With HSE06 (relaxed in HSE06), we obtain for (N2)_i in low-density a-InGaZnO4 (ρ = 4.75 g cm⁻³) (at a site beside a void where it rests at charge 0 as an N2 molecule, with N bonded to no metal, and N bonded to no metal, Fermi level at the conduction band minimum, against N2 gas) (remark: a learned potential made the glass; not checked against measurements; without dispersion; one site in one model) an energy required to form the defect in charge state 0 of -0.12 eV.